Compound, Space group, System, Theory, Remark, Result
C1 Ga2 S1, P3m1, -, DFT-LDA, without LO-TO splitting, top zone-centre optical mode 641 cm⁻¹
ordered InP0.5As0.5, P-4m2, +1% biaxial strain parallel to (100), PET-OMat-S (machine-learned potential), -, E(ε) − E(0) 1.917 meV per atom; mean biaxial stress (tension positive) 1.073 GPa
rutile-type VF2, -, -1% biaxial strain parallel to (001), HSE03, -, magnetization M 1.00 μ_B/atom
Al2 Cu4 Nb1 Ti1, Pmm2, -, PET-OMat-S (machine-learned potential), -, bulk modulus K 126 GPa